Simulation summary

cubic Be₄Te₃O in P4̄3m, cubic | PBEsol | E_f -0.59 eV per atom